Simulation summary

Q: What does r2SCAN, against HSE06's band edges give for a F interstitial defect in B2O7Si2 [P321]?
A: The acceptor ionisation energy (EA − EV) is 3.55 eV and the deepest defect energy level (above the VBM or below the CBM, whichever is closer) is 3.55 eV.